{"compound": "tin defect in Al36Ga12N48", "method": "HSE (32% exact exchange) with Kumagai-Oba charge correction", "(+/−) depth [eV]": 0.668, "correlation energy U [eV]": -0.159, "optical ionisation energy [eV]": 2.12}
{"compound": "carbon defect in Al26Ga22N48", "method": "VASP (PBEsol, Makov-Payne)", "(+/−) depth [eV]": -0.0698, "correlation energy U [eV]": 0.228}
{"compound": "strained Al28Ga20N48:Sn with ε = +2%", "method": "VASP (PBEsol, Makov-Payne)", "(+/−) depth [eV]": -0.302, "correlation energy U [eV]": 0.695, "optical ionisation energy [eV]": 0.853}
{"compound": "tin defect in Al18Ga28In2N48", "method": "VASP (PBEsol, Makov-Payne)", "(+/−) depth [eV]": -0.555, "correlation energy U [eV]": 1.18, "optical ionisation energy [eV]": 0.684}
{"compound": "C in Al21Ga22In2B3N48", "method": "VASP (PBEsol, Makov-Payne)", "(+/−) depth [eV]": -0.342, "correlation energy U [eV]": 0.775}
{"compound": "tin defect in Al36Ga10In2N48", "method": "Our DFT code (r2SCAN, Freysoldt)", "(+/−) depth [eV]": 0.130, "correlation energy U [eV]": -0.167, "optical ionisation energy [eV]": 1.31}
{"compound": "Sn in Al26Ga19In3N48", "method": "HSE (32% exact exchange) with Kumagai-Oba charge correction", "(+/−) depth [eV]": 0.119, "correlation energy U [eV]": -0.158, "optical ionisation energy [eV]": 1.81}
{"compound": "strained Al17Ga31N48:C with ε = −0.5%", "method": "VASP (PBEsol, Makov-Payne)", "(+/−) depth [eV]": -0.439, "correlation energy U [eV]": 0.956, "optical ionisation energy [eV]": 0.652}
{"compound": "tin defect in Al30Ga16B2N48", "method": "VASP (PBEsol, Makov-Payne)", "(+/−) depth [eV]": -0.231, "correlation energy U [eV]": 0.564, "optical ionisation energy [eV]": 1.14}
{"compound": "tin defect in Al28Ga18In2N48", "method": "VASP (PBEsol, Makov-Payne)", "(+/−) depth [eV]": -0.250, "correlation energy U [eV]": 0.584, "optical ionisation energy [eV]": 0.951}
{"compound": "strained Al15Ga33N48:Ge with ε = +2%", "method": "VASP (PBEsol, Makov-Payne)", "(+/−) depth [eV]": -0.970, "correlation energy U [eV]": 2.02}
{"compound": "O in Al46In2N48", "method": "VASP (PBEsol, Makov-Payne)", "(+/−) depth [eV]": -0.278, "optical ionisation energy [eV]": 1.20}
{"compound": "strained Al22Ga24In2N48:C with ε = +0.6%", "method": "VASP (PBEsol, Makov-Payne)", "(+/−) depth [eV]": -0.312, "correlation energy U [eV]": 0.702, "optical ionisation energy [eV]": 0.726}
{"compound": "strained Al32Ga16N48:Sn with ε = +2%", "method": "VASP (PBEsol, Makov-Payne)", "(+/−) depth [eV]": -0.152, "optical ionisation energy [eV]": 0.999}
{"compound": "S in Al40Ga8N48", "method": "VASP (PBEsol, Makov-Payne)", "(+/−) depth [eV]": -0.374, "correlation energy U [eV]": 0.854}
{"compound": "strained Al48N48:Ge with ε = +1%", "method": "VASP (PBEsol, Makov-Payne)", "(+/−) depth [eV]": 0.447, "correlation energy U [eV]": -0.566, "optical ionisation energy [eV]": 1.97}
{"compound": "Sn in Al30Ga18N48 at +1% strain", "method": "VASP (PBEsol, Makov-Payne)", "(+/−) depth [eV]": -0.126, "correlation energy U [eV]": 0.345}
{"compound": "germanium defect in Al24Ga24N48", "method": "VASP (PBEsol, Makov-Payne)", "(+/−) depth [eV]": -0.525, "optical ionisation energy [eV]": 1.08}
{"compound": "C in Al37Ga4In4B3N48", "method": "VASP (PBEsol, Makov-Payne)", "(+/−) depth [eV]": 0.334, "correlation energy U [eV]": 0.351}
{"compound": "C in Al14Ga31In3N48 at −0.95% strain", "method": "Our DFT code (r2SCAN, Freysoldt)", "(+/−) depth [eV]": -0.0980, "correlation energy U [eV]": 0.271, "optical ionisation energy [eV]": 1.03}
{"compound": "S in Al47In1N48", "method": "Our DFT code (r2SCAN, Freysoldt)", "(+/−) depth [eV]": -0.0171, "correlation energy U [eV]": 0.146, "optical ionisation energy [eV]": 1.15}
{"compound": "carbon defect in Al35Ga9B4N48", "method": "VASP (PBEsol, Makov-Payne)", "(+/−) depth [eV]": 0.602, "correlation energy U [eV]": 0.134}
{"compound": "germanium defect in Al37Ga11N48", "method": "VASP (PBEsol, Makov-Payne)", "(+/−) depth [eV]": -0.0308, "correlation energy U [eV]": 0.163, "optical ionisation energy [eV]": 1.54}
{"compound": "Si in Al36Ga10B2N48 at +1% strain", "method": "VASP (PBEsol, Makov-Payne)", "(+/−) depth [eV]": -0.501, "optical ionisation energy [eV]": 0.567}